Simulation summary

Task: estimate the r2SCAN+rVV10 result for the reaction Ru(CO)3(tmm·H)* + H2 → RuH(CO)3(tmm·H)* + H* (with that H on an atom that held the fragment) on amorphous WO3 with 4.1 OH per nm² (a model of tungsten's native oxide), carrying the product of O-H* + Ru(tmm)(CO)3 → O-Ru(CO)3(tmm·H)* (1.46 nm² cell) (remark: one patch of a glass that a learned potential made).
Answer: H–O separation at the saddle point for the bond that forms 1.98 Å, Ru–H separation at the saddle point for the bond that forms 2.38 Å, H-H distance at the transition state, for a bond that the reaction breaks 0.76 Å and lower limit of the transition-state imaginary frequency 272 cm-1

Task: estimate the r2SCAN+rVV10 result for the reaction O-H* + RuO4 → O-RuO3(OH)* on hydroxylated (0001) surface of hexagonal La2O3 with 10.0 OH groups per nm² (1.20 nm² cell) (remark: the slab has a lower form; the surface has many forms, and lower ones may exist).
Answer: H–O separation at the saddle point for the bond that forms 1.15 Å, Ru–O separation at the saddle point for the bond that forms 1.88 Å, dTS(O–H) of the bond cleaved in the reaction 1.26 Å and lower limit of the transition-state imaginary frequency 474 cm-1

Task: estimate the r2SCAN+rVV10 result for the reaction RuO3(OH)* + H2 → (RuO3(OH)·H2)* (with its H-H bond parted) on disordered RuO2 layer on Ru(0001), with 3.8 OH per nm² (a model of ruthenium's native oxide), carrying the product of O-H* + RuO4 → O-RuO3(OH)* (1.57 nm² cell) (remark: one patch of a glass that a learned potential made; the reference surface relaxed to a lower form; the surface rearranged as it relaxed).
Answer: H-O distance at the transition state (a bond that the reaction forms, shorter of two) 1.40 Å, H-O distance at the transition state (a bond that the reaction forms, longer of two) 1.50 Å, H-H distance at the transition state, for a bond that the reaction breaks 0.91 Å, lower limit of the transition-state imaginary frequency 1284 cm-1 and ΔE_ZPE of the transition state with respect to the isolated reactants 0.08 eV

Q: What does r2SCAN+rVV10 give for the reaction Ru(acac)(CO)2* + H2 → RuH(CO)2* + Hacac on hydroxylated monoclinic ZrO2(-111), with 4.5 bridging OH per nm², carrying the product of Ru(acac)2(CO)2 → Ru(acac)(CO)2* + acac* (1.33 nm² cell) (remark: the precursor's own reaction is doubtful)?
A: The H–O separation at the saddle point for the bond that forms is 1.28 Å, the Ru–H separation at the saddle point for the bond that forms is 1.72 Å, the H-H distance at the transition state, for a bond that the reaction breaks is 0.93 Å, the Zr-O interatomic distance at the TS geometry (shorter of two bonds broken in the reaction) is 2.35 Å, the zirconium–oxygen distance in the transition state for the longer of the two such bonds broken in the reaction is 2.71 Å and the Ru-O interatomic distance at the TS geometry (shorter of two bonds broken in the reaction) is 2.10 Å.

Task: estimate the r2SCAN+rVV10 result for the reaction Mo(CO)2(NO)* + H2 → MoH(CO)2(NO)* + H* (with that H on an atom that held the fragment) on amorphous TiO2 with 4.1 OH per nm², carrying the product of O-H* + Mo(MeCp)(CO)2(NO) → O-Mo(CO)2(NO)* + MeCpH (1.46 nm² cell) (remark: one patch of a glass that a learned potential made).
Answer: H–O separation at the saddle point for the bond that forms 1.23 Å, Mo–H separation at the saddle point for the bond that forms 1.98 Å, H-H distance at the transition state, for a bond that the reaction breaks 1.04 Å, lower limit of the transition-state imaginary frequency 980 cm-1 and ΔE_ZPE of the transition state with respect to the isolated reactants 0.09 eV

Task: estimate the r2SCAN+rVV10 result for the reaction C6H11O* + H* → C6H12O at a full inhibitor layer of 3-hexyne (bound by hexyne + H* → C6H11*; 3.1 per nm²) on TiN(111) capped by 1 ML O in the next-layer N positions, with one in three O bearing H (1.62 nm² cell).
Answer: H–O separation at the saddle point for the bond that forms 1.16 Å, dTS(O–H) of the bond cleaved in the reaction 1.31 Å, smallest of the 3 scissile oxygen–titanium bond distances at the transition state 2.26 Å, longest oxygen–titanium distance in the transition state among the 3 such bonds broken in the reaction 2.92 Å, lower limit of the transition-state imaginary frequency 933 cm-1 and ZPE correction to Ea -0.12 eV

Q: What does r2SCAN+rVV10 give for the reaction Mo(PhEt)2 → C16H19Mo* + H* (by C-H scission; Mo(PhEt)2 = bis(ethylbenzene)molybdenum) on amorphous MoO3 with 4.1 OH per nm² (a model of molybdenum's native oxide) (1.46 nm² cell) (remark: one patch of a glass that a learned potential made)?
A: The H–O separation at the saddle point for the bond that forms is 1.00 Å, the C–Mo separation at the saddle point for the bond that forms is 2.99 Å, the dTS(C–H) of the bond cleaved in the reaction is 1.96 Å and the lower limit of the transition-state imaginary frequency is 222 cm-1.

Task: estimate the r2SCAN+rVV10 result for the reaction MoO2(acac)* + H2 → MoHO(OH)(acac)* on Cu2O(100) with 5.6 bridging OH per nm² (a model of copper's native oxide), carrying the product of O-H* + MoO2(acac)2 → O-MoO2(acac)* + Hacac (1.43 nm² cell) (remark: the precursor's own reaction is doubtful).
Answer: H–O separation at the saddle point for the bond that forms 1.22 Å, Mo–H separation at the saddle point for the bond that forms 1.90 Å, H-H distance at the transition state, for a bond that the reaction breaks 1.09 Å and lower limit of the transition-state imaginary frequency 1429 cm-1

Q: What does r2SCAN+rVV10 give for the reaction OctSH → C8H17S* + H* (by S-H scission; OctSH = 1-octanethiol) on amorphous HfO2 with 6.7 OH per nm² (2.39 nm² cell) (remark: one patch of a glass that a learned potential made)?
A: The H–O separation at the saddle point for the bond that forms is 1.20 Å, the S–Hf separation at the saddle point for the bond that forms is 2.75 Å, the dTS(S–H) of the bond cleaved in the reaction is 1.67 Å and the lower limit of the transition-state imaginary frequency is 352 cm-1.

Q: What does r2SCAN+rVV10 give for the reaction C4H11O3Si* + H2 → Si(nBu)(OH)3 + H* at a full inhibitor layer of butyltrihydroxysilane (bound by Si(nBu)(OH)3 + NH2* → SiC4H11O3* + NH3; 3.4 per nm²) on non-crystalline Si3N4 with 4.3 surface NH2 and 4.3 surface NH per square nanometer (1.16 nm² cell) (remark: one patch of a glass that a learned potential made; the slab has a lower form)?
A: The H–O separation at the saddle point for the bond that forms is 1.19 Å, the H–Si separation at the saddle point for the bond that forms is 1.69 Å, the H-H distance at the transition state, for a bond that the reaction breaks is 1.00 Å, the dTS(O–Si) of the bond cleaved in the reaction is 1.88 Å, the lower limit of the transition-state imaginary frequency is 1132 cm-1 and the ΔE_ZPE of the transition state with respect to the isolated reactants is 0.12 eV.

Q: What does r2SCAN+rVV10 give for the reaction Ge-H* + RuO4 → Ge-(RuO4·H)* on Si0.5Ge0.5(100) with OH on each dimer's Si and H on its Ge, on alternate sides of the row (1.22 nm² cell) (remark: its electronic state is in doubt; one random arrangement of the alloy)?
A: The H–O separation at the saddle point for the bond that forms is 1.72 Å, the O–Ge separation at the saddle point for the bond that forms is 2.79 Å, the dTS(Ge–H) of the bond cleaved in the reaction is 1.58 Å, the lower limit of the transition-state imaginary frequency is 129 cm-1 and the ΔE_ZPE of the transition state with respect to the isolated reactants is -0.02 eV.

Q: What does r2SCAN+rVV10 give for the reaction C5H7O2* + H2O → Hacac + OH* at a full inhibitor layer of acetylacetone (enol) (bound by Hacac → C5H7O2* + H*; 2.6 per nm²) on clean (001) surface of C54-TiSi2 (1.57 nm² cell) (remark: the slab has a lower form)?
A: The H–O separation at the saddle point for the bond that forms is 0.98 Å, the dTS(O–H) of the bond cleaved in the reaction is 1.90 Å, the O-Ti interatomic distance at the TS geometry (shorter of two bonds broken in the reaction) is 2.02 Å, the oxygen–titanium distance in the transition state for the longer of the two such bonds broken in the reaction is 4.20 Å, the lower limit of the transition-state imaginary frequency is 126 cm-1 and the ΔE_ZPE of the transition state with respect to the isolated reactants is 0.05 eV.